CH₃CH₂I* on Ru(0001) was studied in RPBE//rev-vdW-DF2 (remark: the same calculation in rev-vdW-DF2 missed its lab check on binding energies), where its G_ads (harmonic), 10 Pa, 200 °C equals 0.77 eV, its G_ads (harmonic), 10 Pa, 300 °C equals 1.01 eV and its G_ads (harmonic), 10 Pa, 400 °C equals 1.25 eV.